Ca₂SeSO₆ (Pmn2₁), +3.6% biaxial strain in the (001) plane by GGA-PBEsol -> calculated band gap 4.2 eV
In₇AlAs₃Sb₅ (P3m1) by PET-OMat-S (machine-learned potential) -> elastic constant C44 17.14 GPa